Simulation summary

## geikielite (MgTiO3) (R-3)
DFT-r2SCAN results
calculated least direct gap: 4.08 eV
lab value: band gap = 3.7 eV (geikielite)

## Cs4NbSbS3 (R3m, no. 160)
DFT-HSE06 results
calculated least direct gap: 1.98 eV

## CsCaNdTe3 (Pmmn)
vdW-DF-cx results
density: 5.18 g/cm³
energy above competing phases: 28 meV/atom

## LaMoSbO6 (Pnna, no. 52)
DFT-r2SCAN results
net moment: 0.0 μB/atom

## Zr6Ru6OsAl (R-3), (11-20) surface
DFT-r2SCAN results
work function: 3.7 eV

## cubic SrNbO3, temperature: 1600
PET-MAD corrected by r2SCAN, by heating in classical dynamics results
temperature of its mean structure's first change of symmetry in dynamics under a potential corrected by DFT: 150 K

## ReB4 (P6_3/mmc, no. 194)
DFT-r2SCAN results
volume: 8 Å³/atom

## Ni6Cu3GaSi2 (P-3m1, no. 164)
DFT-r2SCAN results
bulk modulus: 203 GPa

## MnO (I-4m2), (100) surface, on: cation
r2SCAN+U results
adsorption energy of CO on a metal or metalloid ion: -0.55 eV

## Mn3Pd6Pb (C2/m, no. 12)
DFT-r2SCAN results
bulk modulus: 139 GPa

## MnP-type IrSi (Pnma), (011) surface
r2SCAN+rVV10 results
surface energy: 2.0 J/m2

## BaSrLa6Sc4Mg4Ge8H6 (P4mm)
DFT-r2SCAN results
density: 5.04 g/cm³
energy above competing phases: 39 meV/atom
cohesive energy: 3.95 eV/atom
states at Fermi level: 0.16 per eV per atom

## Cs2HgSnS4 (C2/c, no. 15)
r2SCAN+rVV10 results
bulk modulus: 26 GPa

## SrNi3Rh3As4 (P-6m2)
DFT (LDA) results
energy of formation: -0.6 eV/atom

## Li2H4TeO6 (C2/m, no. 12)
r2SCAN+D4 results
calculated band gap: 4.0 eV

## Mg8Al16O31 (R3m, no. 160)
DFT-HSE06 results
calculated band gap: 3.3 eV

## YCuO3 (Pnma, no. 62)
r2SCAN+U results
calculated least direct gap: 0.59 eV

## CuMg2AlSe4 (I-42m)
DFT-PBEsol results
net moment: 0.0 μB/atom

## Ag16Hg7PdGe8S32 (P1, no. 1)
r2SCANh results
calculated band gap: 1.6 eV

## CuZn14Ga3Al6TaV7N32 (P1)
DFT-r2SCAN results
energy of formation: -0.8 eV/atom

## CsNiCu5AlGe2 (P3m1, no. 156)
DFT-r2SCAN results
shear modulus: 23 GPa
Young's modulus: 61 GPa

## Ni7O8 (Cmmm, no. 65), (1 0 1) slab
DFT-r2SCAN results
ionization energy: 5.1 eV

## Ni4GeO6 (Pmma, no. 51)
r2SCAN+U, with faces that a learned potential relaxed and DFT didn't results
formation energy of a 5 nm particle, from slabs that a learned potential relaxed and DFT didn't: -1.319 eV per atom

## NaLa12Sn2VO24 (R3, no. 146)
DFT-HSE06 results
calculated band gap with spin-orbit coupling: 3.31 eV